Mg4HgPbSe4Te2 (Cm, No. 8) by PBEsol -> formation energy -0.79 eV/atom